Computed values

Crystal & Space group & System & Theory & Remark & Result \\
\hline
gaseous TiCp(OMe)3 & - & name: (cyclopentadienyl)trimethoxotitanium & binary-encounter-Bethe (BEB) theory on Hartree-Fock orbitals with an ωB97M-V threshold & not checked against measurements; Hartree-Fock's electronic state may differ from DFT's & peak total electron-impact ionisation cross-section 26.0 Å²; electron energy at the peak of the ionisation cross section 82 eV \\
gaseous Ti(NMe2)(OH)⁺ & - & doublet, cation of: (dimethylamido)(hydroxo)titanium & ωB97X-D3(BJ) & - & Ti–N distance 1.817 Å; Ti–O distance 1.761 Å; N–Ti–O valence angle 125 degrees \\
amorphous InGaZnO4 & - & Ga atom (neighbours O at 1.82, 1.83 and 1.84 Å; H at 1.60 Å; nearest metal Ga at 2.84 Å; 1.6 Å from the defect) at an O vacancy holding one H (charge -1; as H on metal; the missing O was bonded to 1 Ga and 2 Zn; nearest metals Zn at 1.9 Å, Ga at 2.0 Å, Zn at 2.1 Å, Ga at 2.6 Å and Zn at 2.9 Å) & LAK ΔSCF on r2SCAN geometries & not checked against measurements; a learned potential made the glass; metals trap two of the electrons, and in HSE06 such forms are almost never as stable as charge +1; includes a lasting rearrangement of the glass; without the cell's charged background, about 0.2 eV higher per unit of positive charge & Ga 2p binding energy relative to the average for gallium in the defect-free film -0.10 eV \\
isolated system of one neutral oxygen atom and one neutral argon atom & - & lowest-energy electronic state found & scalar-relativistic r2SCAN & - & highest occupied orbital eigenvalue ε_H at 1.4 Å -6.48 eV; highest occupied orbital eigenvalue ε_H at 1.5 Å -6.58 eV; highest occupied orbital eigenvalue ε_H at 1.6 Å -6.67 eV; highest occupied orbital eigenvalue ε_H at 1.8 Å -6.92 eV; highest occupied orbital eigenvalue ε_H at 2 Å -7.15 eV; highest occupied orbital eigenvalue ε_H at 2.2 Å -7.40 eV \\
perovskite SrTiO3 with 1 Ba for Sr in 4 formula units & - & (001) film at -3% biaxial strain, space group Cmm2, pseudocubic axes a ≤ b & DFT-LDA & the same calculation in PBEsol on the r2SCAN+rVV10 structure missed its lab check; for one orientation of the dopants & optical dielectric constant along the a axis 6.31; ε_∞ (E ∥ b) 6.24; c-axis electronic dielectric constant 5.57 \\
polar orthorhombic (Pca21) Hf0.5Zr0.5O2 with Sc on 6.25% of the cation sites, compensating vacancies on 1.56% of the O sites and uncompensated vacancies on 1.56% of the O sites & - & stress-free, one quasi-random Hf15Zr15Sc2O62 cell, single domain, axis 1 the long one and 3 along the polarization as counted from fluorite & r2SCAN+rVV10 & not checked against measurements & elastic constant C11 371 GPa; elastic constant C22 385 GPa; elastic constant C33 378 GPa; elastic constant C23 128 GPa; elastic constant C13 114 GPa; elastic constant C12 148 GPa \\
adsorbed Ru atom on Si-terminated RuSi(111) (CsCl type) & - & unreconstructed, termination with the lowest surface energy & r2SCAN meta-GGA & not checked against measurements; this ideal face wouldn't be stable in equilibrium & E_f,eff (300 °C, stoichiometric bulk reference) 1.30 eV \\
freestanding (101)-oriented Hf0.5Zr0.5O2 thin film 8 cation layers thick, cut from the ferroelectric orthorhombic Pca2_1 phase & - & polarization along the c axis, alternating Hf/Zr layers, per 37 Å² surface cell: 1 adsorbed H2O per side, 1 H⁺ moved from the positive to the negative side & HSE06 on r2SCAN+rVV10 geometries & not checked against measurements; sensitive to the arrangement of H & E_vac(P+ face) − E_vac(P− face) -0.26 eV; shift in bulk-based ionization potential from the bare-slab value (averaged over both surfaces) -0.23 eV \\
zinc-blende indium monoantimonide & F-43m & substitutional nickel impurity at the indium site & r2SCAN+rVV10 & - & Bader charge of the Ni atom in charge state 0 -0.02 e; Bader charge of the Ni atom in charge state -1 0.03 e \\
H-terminated Si0.5Ge0.5(100)-(2×1) with one H per dimer atom & - & etch step (*Ge)(*GeH)(*Si)SiH + H2O(g) → (*GeH)(*Si)SiH(OH) + *GeH (H2O breaking the Si-Ge back bond), reacting Si initially bonded to H (1.49 Å), Si (2.36 Å), Ge (2.40 Å) and Ge (2.45 Å), breaking the 2.40 Å bond, cell area 1.22 nm² & HSE06-D3(BJ)//r2SCAN+rVV10 with a ωB97M-V cluster correction & not checked against measurements; one random arrangement of the alloy & energy change on adsorption of the intact reactant (negative if bound) -0.25 eV; ΔE (separated reactants → product) 0.05 eV \\
bare TiN(100) & - & O atom (in C8H10O2Ru; bonded to C, and to Ti of the surface; O-C 1.20 Å, O-surface Ti 2.22 Å) of the adsorbed product of the step Ru(dmbd)(CO)3 → Ru(dmbd)(CO)2* + CO* (dmbd = 2,3-dimethylbutadiene), coverage 0.86 per nm² & RPBE ΔSCF on r2SCAN+rVV10 geometries & not checked against measurements; the product may have lower forms & O 1s CLS after adding the surface's pre-adsorption work function (ref. O bonded to C in Ru(dmbd)(CO)3 gas) -4.12 eV \\
the aqueous cleavage of the B-O bond of B(OH)2-OB(OH)2 (a cluster model of B2O3) by OH⁻ & - & 3 further explicit waters, etchant at 1 mol/L, associative path & ωB97M-V/SMD//B3LYP-D4 & this method missed its lab check & electronic part (gas phase) of the Gibbs activation barrier at 25 °C 63.2 kJ mol⁻¹; implicit solvation contribution to the free energy barrier at 25 °C -14.5 kJ mol⁻¹; ΔZPVE term in ΔG‡ (25 °C) -5.3 kJ mol⁻¹; thermal enthalpy contribution to ΔG‡ at 25 °C -0.5 kJ mol⁻¹; −TΔ‡S (25 °C) 0.5 kJ mol⁻¹ \\
SiHOCH(CH3)2* dissociation to CH3CH(CH3)O* and SiH* on the silicon-terminated (021) surface of C49-phase TiSi2 (a < c < b setting) & - & - & r2SCAN+rVV10//rev-vdW-DF2 & the same calculation in rev-vdW-DF2 missed its lab check; the surface itself rearranges & E_a from the adsorbed reactant 0.11 eV \\
neutral Ge–O bond hydrolysis in Ge(OH)F2–OGe(OH)3 (GeO2 cluster model) in water & - & associative route in pure H₂O, 3 explicit waters in addition to the reactants & ωB97M-V/SMD//B3LYP-D4 & this method missed its lab check & G_rel of the reactant complex (RC) at 25 °C, with the infinitely separated reactants set to zero 6.4 kJ mol⁻¹; free energy of the Ge–O bond-forming transition state TS1 relative to the isolated reactants at 25 °C 11.4 kJ mol⁻¹; G(first intermediate, adduct) − G(separated reactants) at 25 °C -7.4 kJ mol⁻¹; ΔG_TS2 relative to the free reactants (Ge-O bond forming, T = 25 °C) -1.5 kJ mol⁻¹; Gibbs free energy change from the separated reactants to the second intermediate, an adduct, at 25 °C -13.5 kJ mol⁻¹; Gibbs free energy of the third intermediate (adduct) relative to the separated reactants at 25 °C 7.5 kJ mol⁻¹ \\
shorted FeCAP made of (111)-oriented Pca21 Hf0.5Zr0.5O2 and Ru(0001) electrodes & - & 6 cation planes thick, ordered alloy, hcp Ru strained to fit the film, abrupt single-domain model, polarization counted from cubic fluorite, with 1/4 O removed for each outermost cation at its top interface, polarized away from the top interface & LDA on r2SCAN+rVV10 geometries & not checked against measurements & out-of-plane electric field in the film (negative when opposite to the polarization) 2.3 MV/cm \\
clean Pt(111) surface & - & reaction Ru(tmm)(CO)3 → Ru(tmm)(CO)2* + CO* (Ru(tmm)(CO)3 = tricarbonyl(trimethylenemethane)ruthenium) at a full inhibitor layer of aniline (bound by aniline → aniline*; 1.8 per nm²), A = 1.67 nm² per cell & rev-vdW-DF2//r2SCAN+rVV10 & not checked against measurements; the inhibitors move aside, over an unknown barrier & energy of the adsorbed products relative to the separated reactants -1.94 eV \\
loss of H⁺ from the neutral complex [SnCl3(OH)(H2O)2] to give [SnCl3(OH)2(H2O)]⁻ in water & - & - & ωB97M-V/C-PCM//B3LYP-D4 with no outer waters and a literature proton hydration energy & the same calculation in ωB97M-V/SMD missed its lab check & pKa value at 25 °C -1.7 \\
adsorbed Si2H6 + adsorbed Br → adsorbed SiH3SiH2 + adsorbed HBr on Si-terminated tetragonal WSi2(112) & - & - & harmonic transition-state theory on optB88-vdW//rev-vdW-DF2 & the same calculation in rev-vdW-DF2 missed its lab check on barriers; a lower path, on which other bonds change too, may exist & log10(k_f/s⁻¹) at 200 °C, per site at unit coverages -1.5; log10(k_f/s⁻¹) at 300 °C, per site at unit coverages 0.9; log10(k_f/s⁻¹) at 400 °C, per site at unit coverages 2.5; log10 of the reverse rate coefficient in s⁻¹ per surface site at 300 °C, for unit coverages of the reacting species 6.5 \\
*RhH(CO)4 + *O → *RhH(CO)3 + *CO2 on Rh(111) & - & - & rev-vdW-DF2 & this method missed its lab check; a bond is so stretched that an adsorbate may be little more than its pieces; the barrier may be far too high, as the path may not begin at the reactant's lowest pose; only an estimate, as no saddle converged & reaction barrier referenced to the separately adsorbed reactants 1.36 eV \\
methylated amorphous SiO2 (a model of SiOCH), with 2.8 Si-CH3 and 1.4 OH per nm², carrying the product of O-H* + Ru(tmm)(CO)3 → O-Ru(CO)3(tmm·H)* & - & reaction Ru(CO)3(tmm·H)* + H2 → Ru(CO)2(tmm·H)(H2)* + CO, A = 1.45 nm² per cell & optB88-vdW//r2SCAN+rVV10 & not checked against measurements; a lower path may exist; one patch of a glass that a learned potential made; the precursor's own reaction is doubtful; the slab may have a lower form & surface reaction barrier starting from the adsorbed state 1.56 eV; E_TS relative to the separated reactants 1.47 eV \\
a-HfO2 with an OH site density of 6.7 sites/nm² & - & reaction O-H* + Hf(MeCp)2Me(OMe) → O-Hf(MeCp)2Me* + MeOH (Hf(MeCp)2Me(OMe) = methoxo(methyl)bis(methylcyclopentadienyl)hafnium) at a full inhibitor layer of acetylacetone (enol) (bound by Hacac + OH* → C5H7O2* + H2O; 3.3 per nm²), 1.19 nm² supercell, gas pressure 10 Pa & transition-state theory on HSE06-D3(BJ)//r2SCAN+rVV10 & not checked against measurements; a higher saddle may lie on the way; a lower path may exist; a spectator ligand has slipped on or left its metal; a surface atom is drawn up, over an unknown barrier; an unconfirmed saddle; one patch of a glass that a learned potential made; with estimated vibrations & base-10 logarithm of the per-site net rate in s⁻¹ at 150 °C, assuming no competing reactions -34.8; base-10 logarithm of the per-site net rate in s⁻¹ at 250 °C, assuming no competing reactions -29.0; base-10 logarithm of the per-site net rate in s⁻¹ at 350 °C, assuming no competing reactions -25.0 \\
otherwise H-covered Si(001)-2×1 & - & reaction SiH2Cl2(g) → SiH2Cl* + Cl* (dissociative adsorption; SiH2Cl goes to the P atom and Cl to the Si atom) at the two atoms of one dimer (bare Si and bare P), 2.36 nm² cell & HSE06-D3(BJ)//r2SCAN+rVV10 with a ωB97M-V cluster correction & not checked against measurements & energy of adsorption before reaction, with negative values for bound states -0.45 eV \\
Ru(0001), with a quarter layer of O in hcp hollows (2×2) & - & reacted SiHCl3 (split into Cl2Si (on O and Ru), H (on Ru) and Cl (on Ru)), coverage 0.99 per nm² & r2SCAN on r2SCAN+rVV10 geometries & other products may be lower & adsorbate-modified work function 5.54 eV \\
Si46N32C26H28 model of a-SiCN:H at 21 at% H & - & reaction Si-N + HF → Si-F + H-N of one molecule with one Si-N bond, at one 1.73 Å bond picked as typical, with the attacked Si bonded to 2 N and 2 C, and the leaving N to 3 Si at angles of 121° and 122° to the bond, in the product & r2SCAN+rVV10 & the glass is a bond-switching model; the attacked bond doesn't fully break & interatomic distance from the attacked Si center to the leaving-group N 1.85 Å; Si···F separation of the attacked centre and the guest molecule's F 1.76 Å; r(F_mol···H_transferred) 2.25 Å; interatomic distance between the departing N and the migrating H 1.03 Å \\